DFT results

## P2 Se6 Ti1 [R3]
r2SCAN+rVV10 results
net magnetic moment μ: 0.00 μB/atom

## monoclinic molybdenum(IV) telluride
vdW-DF-cx results
net magnetic moment μ: 0.00 μB/atom

## Ga1 Mg3 O2 [P6_3/mmc]
r²SCAN results
net magnetic moment μ: 0.00 μB/atom

## ReTc2Si [P4/mmm]
r²SCAN results
net magnetic moment μ: 0.00 μB/atom

## Cu4Au5Al [P4/m]
r²SCAN results
net magnetic moment μ: 0.00 μB/atom

## S2 Sc4 Si1 [Cmcm]
r²SCAN results
net magnetic moment μ: 0.00 μB/atom

## PbFCl-type lanthanum sulfofluoride
r²SCAN results
net magnetic moment μ: 0.00 μB/atom

## Y2Bi3Te [P4/nmm]
r2SCAN+rVV10 results
net magnetic moment μ: 0.00 μB/atom

## N5 Ta1 Ti4 [I4/m]
r²SCAN results
net magnetic moment μ: 0.00 μB/atom

## Ga4 H1 N4 Na1 [P3m1]
HSE06 results
net magnetic moment μ: 0.00 μB/atom

## Ga1 Se1 Sn1 [P-3m1]
rev-vdW-DF2 results
net magnetic moment μ: 0.00 μB/atom

## Sb1 Si1 Te3 [R-3]
r2SCAN+D4 results
net magnetic moment μ: 0.00 μB/atom

## caesium hexafluorohafnate (Cs2HfF6) [P-3m1]
r2SCAN0 results
net magnetic moment μ: 0.00 μB/atom

## Ca1 Fe1 O6 Ti2 [P4_2/nmc]
r2SCAN+U results
remark: the magnetic order is undecided
net magnetic moment μ: 0.40 μB/atom

## O5 Ti1 W1 [I4]
r2SCAN+U results
net magnetic moment μ: 0.00 μB/atom

## Ba4AlNbO8 [Cmmm]
r²SCAN results
net magnetic moment μ: 0.00 μB/atom